First-principles data

When CuAuAl2Te4 (I-42m, tetragonal) is calculated with r²SCAN, the formation energy is -0.4 eV/atom. We ran r²SCAN+rVV10 on NiSeS (Imma, orthorhombic) and found that its formation energy is -0.3 eV/atom. When Li2VO3 (C2/c, monoclinic) is calculated with r²SCAN+U, the formation energy is -2.5 eV/atom. We ran r²SCAN0 on RbYHf2O6 (C2/m, monoclinic) and found that its formation energy is -3.5 eV/atom. We ran r²SCAN on Zr2CuSb3 (P2_1/m, monoclinic) and found that its formation energy is -0.5 eV/atom. When GeSiSe2 (P2_1/m, monoclinic) is calculated with r²SCAN+rVV10, the formation energy is -0.3 eV/atom. When MnCoAl2 (P4/mmm, tetragonal) is calculated with r²SCAN, the formation energy is -0.4 eV/atom. Experiment gives BaTiO3 (P4mm) a formation enthalpy of -1659.8 kJ/mol (298 K). When hexagonal barium metatitanate (P6_3/mmc, hexagonal) is calculated with HSE06, the formation energy is -3.2 eV/atom.